First-principles data

| Crystal | Case | Method | Remark | ¹⁷O quadrupolar coupling constant C_Q [MHz] |
|---|---|---|---|---|
| a-InGaZnO4 cooled at a rate of 3 × 10¹² K/s | O atom (bonded to 2 In, 1 Ga and 1 Zn; 3.68 Å from the defect) at an O vacancy (charge 0; the missing O was bonded to 1 In, 1 Ga and 2 Zn; nearest metals Ga at 1.6 Å, Zn at 1.9 Å, Zn at 2.5 Å, In at 2.5 Å and Ga at 3.5 Å) | LAK on r2SCAN geometries | such values missed their lab check; a learned potential made the glass | -2.93 |
| amorphous In-Ga-Zn-O (In:Ga:Zn = 4:2:3) | O atom (bonded to 1 In, 1 Ga and 1 Zn; 3.19 Å from the defect) at an O vacancy holding one H (charge -1; as H on metal; the missing O was bonded to 3 In; nearest metals In at 1.7 Å, In at 2.1 Å, In at 2.3 Å, Ga at 3.0 Å and Zn at 3.1 Å) | HSE06 on r2SCAN geometries | such values missed their lab check; a learned potential made the glass; it may ionize in a larger cell; metals trap two of the electrons, and in HSE06 such forms are almost never as stable as charge +1; the sign means little, as η is near 1 | 4.83 |
| amorphous In-Ga oxide (In:Ga = 3:1) | O atom (bonded to 2 In and 1 Ga; 2.83 Å from the defect) at an O vacancy holding two H (charge +2; as one H on metal and a hydroxyl; the missing O was bonded to 1 In and 2 Ga; nearest metals In at 1.8 Å, Ga at 1.8 Å, Ga at 2.7 Å, Ga at 2.9 Å and Ga at 3.5 Å) | LAK on r2SCAN geometries | such values missed their lab check; a learned potential made the glass | 5.03 |
| amorphous In-Ga-Zn oxide (In:Ga:Zn = 1:1:4) | O atom (bonded to 4 Zn; 3.29 Å from the defect) at interstitial H (charge -1; as H on metal; nearest metals Zn at 1.7 Å, In at 1.9 Å, Zn at 2.5 Å, In at 2.9 Å and Zn at 3.2 Å) | LAK on r2SCAN geometries | such values missed their lab check; a learned potential made the glass; usually not the lowest form at this charge | -1.14 |
| amorphous In-Zn oxide (In:Zn = 1:3) | O atom (bonded to 1 In and 3 Zn at 2.00 to 2.20 Å), defect-free, quenched sample 2 | r2SCAN with semicore states | such values missed their lab check; a learned potential made the glass | 4.41 |
| amorphous In-Ga-Zn-O (In:Ga:Zn = 1:1:2) | O atom (bonded to 2 In and 1 Ga at 1.85 to 2.20 Å), sample 4, generated by quenching, no defect introduced | r2SCAN with semicore states | such values missed their lab check; a learned potential made the glass | 5.03 |
| amorphous In-Ga-Zn-O (In:Ga:Zn = 5:1:6) | O atom (bonded to 3 In at 2.09 to 2.10 Å), sample 3, generated by quenching, no defect introduced | HSE06 on r2SCAN geometries | such values missed their lab check; a learned potential made the glass | 5.00 |